Computed values

adsorbate-free β-Si3N4(0001) surface, band of the N-C stretch of CH3 bonded to N (mixed with the N-C stretch of CH2 bonded to C and N; the higher in wavenumber of 2 such; one mode per cell) at the reacting site after the step Hf(NEtMe)4 → Hf(NEtMe)3* + NEtMe*, 1.5 nm² cell | rev-vdW-DF2 (remark: the product may have lower forms) | mean bond length ⟨r⟩ of the stretching bonds: 1.461 Å
missing O atom near the interface of SiO2 on a relaxed Si0.25Ge0.75(001) substrate, 3.1 Å into the amorphous SiO2 from interface 1, at a site bonded to 2 Si | TASK (remark: one site in one model; shallow levels aren't counted) | charge state with the lowest formation energy at every Fermi level in the Si0.25Ge0.75 gap: 0.00 e